Simulation summary

Formula, Symmetry, System, Functional, Remark, Result
wurtzite aluminium nitride, #186, "Ru at the Al position (Ru_{Al}), lowest-energy configuration for each charge state", HSE06 hybrid DFT, not checked against measurements, "lowest principal elastic dipole moment at charge +1 and EF = Ev (positive sign: defect expands the lattice) 2.8 eV; P2 (principal elastic dipole components ordered P1 ≤ P2 ≤ P3, positive = expansive), q = +1, EF = E_VBM 2.8 eV; largest elastic dipole eigenvalue at charge +1, Fermi energy at the valence-band maximum (positive if the lattice expands) 7.4 eV"
alpha-quartz silicon dioxide, -, "Fe at an interstitial site (Fe_{i}), lowest-energy configuration for each charge state", r2SCAN meta-GGA, the supercell may bias an open shell's anisotropy; not checked against measurements, "lowest principal elastic dipole moment at charge +1 and EF = Ev (positive sign: defect expands the lattice) 1.6 eV; P2 (principal elastic dipole components ordered P1 ≤ P2 ≤ P3, positive = expansive), q = +1, EF = E_VBM 1.8 eV; largest elastic dipole eigenvalue at charge +1, Fermi energy at the valence-band maximum (positive if the lattice expands) 4.7 eV"
baddeleyite (zirconium oxide), -, "Co at the Zr position (Co_{Zr}), lowest-energy configuration for each charge state", r2SCAN meta-GGA, the supercell may bias an open shell's anisotropy; not checked against measurements, "lowest principal elastic dipole moment at charge -1 and EF = Ev (positive sign: defect expands the lattice) -7.2 eV; P2 (principal elastic dipole components ordered P1 ≤ P2 ≤ P3, positive = expansive), q = -1, EF = E_VBM -2.2 eV; largest elastic dipole eigenvalue at charge -1, Fermi energy at the valence-band maximum (positive if the lattice expands) -1.0 eV"
theta-aluminium oxide, -, "Si at the Al position (Si_{Al}), lowest-energy configuration for each charge state", HSE06 hybrid DFT, not checked against measurements, "lowest principal elastic dipole moment at charge +1 and EF = Ev (positive sign: defect expands the lattice) -4.6 eV; P2 (principal elastic dipole components ordered P1 ≤ P2 ≤ P3, positive = expansive), q = +1, EF = E_VBM -2.4 eV; largest elastic dipole eigenvalue at charge +1, Fermi energy at the valence-band maximum (positive if the lattice expands) -0.3 eV"
MnP-type NiSi, Pnma, Li on Ni's site, r2SCAN meta-GGA, not checked against measurements, "P_min, lowest principal value of the elastic dipole tensor Pij (P > 0 for expansion) 3.0 eV; intermediate principal elastic dipole component (sign convention: positive = expansive) 3.3 eV; P1 (elastic dipole principal values ordered P1 ≥ P2 ≥ P3, positive for dilatation of the crystal) 3.6 eV"
beta-trisilicon tetranitride, -, "Hf at the Si position (Hf_{Si}), lowest-energy configuration for each charge state", DD-r2SCAN, the supercell may bias an open shell's anisotropy; not checked against measurements, "lowest principal elastic dipole moment at charge -1 and EF = Ev (positive sign: defect expands the lattice) 13.4 eV; P2 (principal elastic dipole components ordered P1 ≤ P2 ≤ P3, positive = expansive), q = -1, EF = E_VBM 26.5 eV; largest elastic dipole eigenvalue at charge -1, Fermi energy at the valence-band maximum (positive if the lattice expands) 29.4 eV"
diamond cubic elemental silicon, #227, "Cd substitutional (Cd_{Si}), lowest-energy configuration for each charge state", r2SCAN meta-GGA, -, "lowest principal elastic dipole moment at charge -1 and EF = Ev (positive sign: defect expands the lattice) 0.8 eV; P2 (principal elastic dipole components ordered P1 ≤ P2 ≤ P3, positive = expansive), q = -1, EF = E_VBM 8.3 eV; largest elastic dipole eigenvalue at charge -1, Fermi energy at the valence-band maximum (positive if the lattice expands) 8.3 eV"
β-gallia, -, "Zn at the Ga position (Zn_{Ga}), lowest-energy configuration for each charge state", HSE06 hybrid DFT, the supercell may bias an open shell's anisotropy; not checked against measurements, "lowest principal elastic dipole moment at charge +1 and EF = Ev (positive sign: defect expands the lattice) 0.4 eV; P2 (principal elastic dipole components ordered P1 ≤ P2 ≤ P3, positive = expansive), q = +1, EF = E_VBM 6.3 eV; largest elastic dipole eigenvalue at charge +1, Fermi energy at the valence-band maximum (positive if the lattice expands) 11.3 eV"
cubic boron nitride, -, "complex of C at the N position and a vacancy on the N sublattice (C_{N}–V_{N}), lowest-energy configuration for each charge state", HSE06 hybrid DFT, not checked against measurements, "lowest principal elastic dipole moment at charge +1 and EF = Ev (positive sign: defect expands the lattice) 6.3 eV; P2 (principal elastic dipole components ordered P1 ≤ P2 ≤ P3, positive = expansive), q = +1, EF = E_VBM 9.3 eV; largest elastic dipole eigenvalue at charge +1, Fermi energy at the valence-band maximum (positive if the lattice expands) 11.7 eV"
hcp ruthenium metal, -, "complex of a Ni substitutional and a Ru vacancy (Ni_{Ru}–V_{Ru}), in the most stable geometry along its diffusion pathway", DFT (PBEsol), a rival form or path lies close; this method missed its lab check, "P_min, lowest principal value of the elastic dipole tensor Pij (P > 0 for expansion) -15.1 eV; intermediate principal elastic dipole component (sign convention: positive = expansive) -14.6 eV; P1 (elastic dipole principal values ordered P1 ≥ P2 ≥ P3, positive for dilatation of the crystal) -11.2 eV"
wurtzite ZnO, P63mc, "Sn on Zn's site, in its lowest form at each charge", HSEsol, not checked against measurements, "lowest principal elastic dipole moment at charge +2 and EF = Ev (positive sign: defect expands the lattice) 8.8 eV; P2 (principal elastic dipole components ordered P1 ≤ P2 ≤ P3, positive = expansive), q = +2, EF = E_VBM 12.9 eV; largest elastic dipole eigenvalue at charge +2, Fermi energy at the valence-band maximum (positive if the lattice expands) 12.9 eV"
rutile germanium oxide, #136, "Ag at the Ge position (Ag_{Ge}), lowest-energy configuration for each charge state", DD-r2SCAN, not checked against measurements, "lowest principal elastic dipole moment at charge +1 and EF = Ev (positive sign: defect expands the lattice) 5.7 eV; P2 (principal elastic dipole components ordered P1 ≤ P2 ≤ P3, positive = expansive), q = +1, EF = E_VBM 9.1 eV; largest elastic dipole eigenvalue at charge +1, Fermi energy at the valence-band maximum (positive if the lattice expands) 13.1 eV"